crystal; space group; system; method; remark; result; expt.
orthorhombic CoTe2; Pnnm; -; r2SCAN+rVV10; -; "density ρ 7.90 g cm⁻³; cohesive energy 3.53 eV per atom; density of states at the Fermi level 0.26 per eV per atom"; density 8 g/cm³ (marcasite, from X-ray cell), cohesive energy 3.1 eV per atom (marcasite, atomization enthalpy at 298 K, emf cell)
orthorhombic Ti3Sn; -; no spin; DFT (PBE); -; bulk elastic modulus 116 GPa; -
CaMnO2; R-3m, rhombohedral; -; r2SCAN meta-GGA; -; calculated Eg 2.55 eV; -
BaSr2MgSi2O8; P-3m1, trigonal; -; HSE06 hybrid DFT; -; formation energy -3.09 eV per atom; -
Cu2O(PO4); C2/c, monoclinic; -; r2SCAN meta-GGA; -; "density ρ 4.66 g cm⁻³; E_compound − E_competing phases 61 meV/atom; cohesive energy 4.57 eV per atom; density of states at the Fermi level 0.18 per eV per atom"; -
ScMoO3; R-3, rhombohedral; -; r2SCAN meta-GGA; -; calculated Eg 2.07 eV; -
Fe2ZrF10; P-6m2, hexagonal; -; r2SCAN meta-GGA; -; mean atomic volume 14.4 Å³/atom; -
HfW2O6; P42/mnm; -; r2SCAN meta-GGA; -; magnetic moment 0.00 Bohr magnetons per atom; -
zincospiroffite (Zn2Te3O8); -; -; HSE06 under pressure (with r2SCAN's cells and pressures); -; HSE06 minimum direct gap deformation potential dE_g^dir/d ln V 0.02 eV; -
DyCu4Pb; F-43m, cubic; -; r2SCAN meta-GGA; 4f moments left out; magnetic moment 0.00 Bohr magnetons per atom; -
KLiMoO4; P63, hexagonal; -; r2SCAN meta-GGA; -; mean atomic volume 16.2 Å³/atom; -
Ba2Mn4GeP3; P4/mmm; -; r2SCAN meta-GGA; -; mean atomic volume 21.5 Å³/atom; -
Ca2MgC6; Cmce, orthorhombic; -; r2SCAN meta-GGA; -; magnetic moment 0.00 Bohr magnetons per atom; -
PbHfO3; Pnma; -; r2SCAN+rVV10; -; formation energy -2.71 eV per atom; -
AcPdSb; F-43m, cubic; -; r2SCAN+rVV10; -; bulk elastic modulus 78 GPa; -
Sn3Se2Br2; C2/m; -; r2SCAN+rVV10; -; "density ρ 5.36 g cm⁻³; E_compound − E_competing phases 35 meV/atom; cohesive energy 3.28 eV per atom"; -
CsNaPtC2; P3m1, trigonal; -; r2SCAN meta-GGA; -; mean atomic volume 25.5 Å³/atom; -
IrSbS; Pca21, orthorhombic; -; HSE06 hybrid DFT; -; calculated Eg 1.71 eV; -
K2RuSbO6; P23, cubic; -; r2SCAN meta-GGA; -; "density ρ 4.54 g cm⁻³; cohesive energy 4.34 eV per atom"; -
Lu3Zn3Ge2TaO14; P321, trigonal; -; HSE06 hybrid DFT; -; calculated Eg 5.10 eV; -
Ca2Eu3Br4F6; I4mm, tetragonal; -; r2SCAN+rVV10; the magnetic order is undecided; magnetic moment 1.40 Bohr magnetons per atom; -
ScMnB4; P6/mmm, hexagonal; -; r2SCAN meta-GGA; -; magnetic moment 0.43 Bohr magnetons per atom; -
AgY2PSe2; P-3m1, trigonal; -; r2SCAN meta-GGA; -; magnetic moment 0.00 Bohr magnetons per atom; -
Sr3Si2O7; I4/mmm, tetragonal; -; r2SCAN meta-GGA; -; magnetic moment 0.00 Bohr magnetons per atom; -